First-principles data

Compound  Case  Functional  Remark  gas-phase electronic component of the free-energy barrier at 25 °C [kJ/mol]  Implicit-solvent correction to the activation free energy at 25 °C [kJ/mol]  ZPE part of the Gibbs barrier (25 °C) [kJ/mol]  Thermal contribution to the activation enthalpy (excluding zero-point energy) at 25 °C [kJ/mol]  ΔG‡ − ΔH‡ at 25 °C (entropic term, −TΔS‡) [kJ/mol]
hydrolytic scission of the Si–N linkage of Si(OH)3-N(SiH3)2, a molecular model of silicon nitride, facilitated by 1,2-diaminoethane in aqueous medium  associative attack at 1 molar etchant, with 3 more water molecules included explicitly  ωB97M-V/SMD//B3LYP-D4  this method missed its lab check; ωB97M-V's Si-N barriers are far below those from measured etch rates  -55.5  48.1  8.4  -5.2  67.8
H3PO4 attack on an In(OH)2(H2O)-OIn(OH)2(H2O) cluster representing In2O3 with In–O bond rupture in aqueous medium  3 added explicit waters, c(etchant) = 1 mol/L, via initial addition of the new group to the metal  ωB97M-V/SMD//B3LYP-D4  this method missed its lab check; the metal has fewer neighbors than in many solids, so may react far more easily than its film; the metal may hold too few waters; ωB97M-V's barriers on metals are below measured ones; forms with a further bridge, which can be much lower, were left out  -10.6  41.4  -0.2  -1.1  2.4
the aqueous cleavage of the Si-H bond of SiH-H on an edge of a ten-atom cage cut from silicon and capped with H, as on a (100) face (a cluster model of silicon) by HF  3 further explicit waters, etchant at 1 mol/L, associative path  ωB97M-V/SMD//B3LYP-D4  this method missed its lab check  78.2  -38.8  -8.3  3.6  45.1
wet-etch step in which aqueous OH⁻ breaks the Si-Ge bond of the SiGe cluster model SiH(GeH3)(SiH3)-GeH3  extra explicit H2O: 3, etchant: 1 mol/L, pathway: direct, no adduct  ωB97M-V/SMD//B3LYP-D4  this method missed its lab check; ωB97M-V's barriers for Ge and SiGe are far above those from measured etch rates  -65.1  69.0  6.4  -1.0  57.0
Si–N bond cleavage in Si(OSiH3)3-NHSiH3 (silicon oxynitride cluster model) by H2O in aqueous solution  neat H₂O, associative path, 3 added explicit H₂O  ωB97M-V/SMD//B3LYP-D4  this method missed its lab check; ωB97M-V's Si-N barriers are far below those from measured etch rates  31.7  -11.5  4.8  -6.5  62.6
Si–O bond cleavage in the silicon oxynitride cluster model Si(NH2)2(OH)-OSiH3 by OH⁻ in aqueous solution  associative attack at 1 molar etchant, with 3 more water molecules included explicitly  ωB97M-V/SMD//B3LYP-D4  this method missed its lab check  48.1  1.8  -1.7  -7.2  16.9
the aqueous cleavage of the B-O bond of [B(OH)F2-OSiH3]⁻ (a cluster model of borosilicate glass) by HF  3 further explicit waters, etchant at 1 mol/L, dissociative path  ωB97M-V/SMD//B3LYP-D4  this method missed its lab check; rough, as its top isn't a saddle  -29.9  57.0  2.7  3.8  39.8
the aqueous oxidation of the Si-Si bond of Si(BH3⁻)(SiH3)(OH)-SiH3 (a cluster model of silicon with boron) by HO2⁻  3 further explicit waters, etchant at 1 mol/L, multistep oxidation  ωB97M-V/SMD//B3LYP-D4  this method missed its lab check; continuum solvation is poor at so high a charge  177.0  -176.5  6.0  -0.2  53.5
Si-O bond breaking by H2O2(aq), without O-O scission, in SiO2 modeled as a Si(OH)3-OSi(OH)3 cluster  associative attack at 1 molar etchant, with 3 more water molecules included explicitly  ωB97M-V/SMD//B3LYP-D4  this method missed its lab check  -59.3  69.2  8.0  -3.4  60.7
the aqueous cleavage of the Al-N bond of Al(OH)2(H2O)-NHAl(OH)2(H2O) (a cluster model of AlN) by two HF  3 further explicit waters, etchant at 1 mol/L, its parts already together, a path on which the metal first binds the new group  ωB97M-V/SMD//B3LYP-D4  this method missed its lab check; rough, as its top isn't a saddle; the metal has fewer neighbors than in many solids, so may react far more easily than its film; the metal may hold too few waters; ωB97M-V's barriers on metals are below measured ones; forms with a further bridge, which can be much lower, were left out  62.7  11.9  -13.1  1.6  -4.5
the aqueous cleavage of the Si-O bond of SiF3-OPO(OH)2 (a cluster model of phosphosilicate glass) by water (helped by H3PO4)  3 further explicit waters, etchant at 1 mol/L, associative path  ωB97M-V/SMD//B3LYP-D4  this method missed its lab check  28.8  -8.3  1.8  -2.1  4.2
Sn-O hydrolysis step in acidic wet etching of SnO2 (modeled by the Sn(OH)3-OSn(OH)3 cluster) with aqueous H3O⁺  explicit solvation by 3 extra waters, 1 molar etchant, hydrolytic mechanism  ωB97M-V/SMD//B3LYP-D4  this method missed its lab check; the metal has fewer neighbors than in many solids, so may react far more easily than its film; the metal may hold too few waters; ωB97M-V's barriers on metals are below measured ones; forms with a further bridge, which can be much lower, were left out  54.4  -4.7  -1.8  -1.7  2.5